With LDA, we obtain for L12 Ni$_3$Pd (Pm-3m) (remark: doubtful) a mean Fermi speed of 2.458 10⁵ m/s.
With PBE, we obtain for rocksalt silver(I) fluoride a mean Fermi speed of 2.015 10⁵ m/s.
With PBEsol, we obtain for Gd2SeP (R-3m) (+1.5% biaxial strain in the (0001) plane) a mean Fermi speed of 3.936 10⁵ m/s, a maximum site-projected spin moment of 6.761 μB, a strain energy per atom of 4.253 meV atom⁻¹ and a mean in-plane normal stress in the tension-positive convention of 2.011 GPa.
With PBE, we obtain for TaCrC$_2$ (P4/mmm) a mean Fermi speed of 3.354 10⁵ m/s, a spin polarisation near the Fermi level of 44.47 %, a polycrystalline shear modulus in the Voigt-Reuss-Hill approximation of 181.4 GPa, a polycrystalline Young's modulus (Hill) of 444.2 GPa, an elastic constant C$_{11}$ of 531.8 GPa and an elastic constant C$_{12}$ of 177.7 GPa.
Calculations on CuNi (P-6m2) (P = 7.5 GPa) with LDA (VWN) yield a mean Fermi speed of 3.439 10⁵ m/s.
With PBEsol, we obtain for CdZnSe2 (R-3m) a mean Fermi speed of 4.324 10⁵ m/s.
Calculations on simple cubic arsenic with revPBE yield a mean Fermi speed of 16.05 10⁵ m/s.
Calculations on CuIn (Pm-3m) with PBE (remark: doubtful) yield a mean Fermi speed of 11.73 10⁵ m/s.
Calculations on Au$_2$NiAg (F-43m) with optB88-vdW yield a mean Fermi speed of 5.407 10⁵ m/s.
Calculations on selenium (Se) (C2/m) (P = 4.5 GPa) with LDA yield a mean Fermi speed of 6.482 10⁵ m/s.
With revPBE+D3(BJ), we obtain for Li$_2$Pb (Fm-3m) a mean Fermi speed of 7.033 10⁵ m/s.
Calculations on PtCu (Cmmm) with PBE yield a mean Fermi speed of 7.343 10⁵ m/s.
With revPBE, we obtain for tantalum carbide (TaC) (P6$_3$/mmc) (remark: doubtful) a mean Fermi speed of 5.923 10⁵ m/s.
Calculations on hafnium carbide (HfC) (P6$_3$/mmc) (cell parameters taken from HfN) with PBE (remark: doubtful) yield a mean Fermi speed of 4.632 10⁵ m/s.
With PBEsol, we obtain for PdCoO$_2$ delafossite a mean Fermi speed of 4.823 10⁵ m/s.
Calculations on NiAl$_2$ (P-3m1) (+1.5% (0001) biaxial strain, out-of-plane dimension fixed) with AM05 (remark: doubtful) yield a mean Fermi speed of 5.739 10⁵ m/s.
With r2SCAN, we obtain for AgInOSe (P3m1) (remark: doubtful) a mean Fermi speed of 2.932 10⁵ m/s.
Calculations on hexagonal close-packed rhenium with rev-vdW-DF2 (remark: doubtful) yield a mean Fermi speed of 5.105 10⁵ m/s.
Calculations on body-centered tetragonal indium with r2SCAN (remark: doubtful) yield a mean Fermi speed of 14.94 10⁵ m/s.
Calculations on PbSnAs$_2$ (P-6m2) with rSCAN yield a mean Fermi speed of 7.430 10⁵ m/s.
Calculations on W2MnFe (P4/mmm) (on the lattice of V2MnFe) with WC (remark: doubtful) yield a mean Fermi speed of 2.908 10⁵ m/s.
With PBE, we obtain for ordered Si$_{0.5}$Ge$_{0.5}$ (P6$_3$/mmc) a mean Fermi speed of 11.78 10⁵ m/s and a ΔE relative to R-3m of 321.3 meV atom⁻¹.
With vdW-DF-cx, we obtain for platinum diselenide (PtSe$_2$) (P-3m1) (cell parameters taken from PtS$_2$) (remark: doubtful) a mean Fermi speed of 5.132 10⁵ m/s.
With optB88-vdW, we obtain for HfMoN$_2$ (P-3m1) (uniaxial strain ∥ [1-100]: +2.25%) (remark: doubtful) a mean Fermi speed of 3.251 10⁵ m/s.